Simulation summary

Formula  Symmetry  Method  Remark  ΔEf [eV atom⁻¹]
Ca2MnSi3  P6/mmm  PBE  -  0.5
monoclinic LaTi2SbO6  Cm, #8  r²SCAN  doubtful: it includes the strain energy of another functional's geometry  -2.8